compound & symmetry & functional & result \\
\hline
Rh₃NiTl₂F₁₂ & R3̄m & r2SCAN+U & DOS at EF 0.25 per eV per atom \\
GaPd₂Mg₂Sc & Pmc2₁ & DFT-r2SCAN & shortest Pd–Ga distance 2.56 Å; shortest Mg–Pd distance 2.67 Å; shortest Sc–Pd distance 2.79 Å \\
RhInLi₂O₄ & P2/m & DFT-r2SCAN & mh at 6° to [001] 1.5 m_0; b-axis hole effective mass 2.4 m_0; hole effective mass at 6° from the normal to the bc plane 4.6 m_0 \\
ZnAg₈Sc₂ & C2/m & DFT-r2SCAN & N_3d(EF) of Sc in states/(eV·Sc atom) 0.89; N_4d(EF) of Ag in states/(eV·Ag atom) 0.038; N_3d(EF) of Zn in states/(eV·Zn atom) 0.004 \\
IrMnO₄ & I4₁md & r2SCAN+U & DOS at EF 0.31 per eV per atom \\
V₂Ta₂C₃ & C2/m & DFT-r2SCAN & stiffness matrix element C46 -27.7 GPa \\
Ca2(OH)2BrCl & P3m1 & DFT-r2SCAN & hole eff. mass (ab plane) 1.4 m_0 \\
MnCoCs₂Se₄ & C2/c & r2SCAN+rVV10 & shortest Co–Se distance 2.33 Å; shortest Mn–Se distance 2.38 Å; shortest Cs–Se distance 3.56 Å \\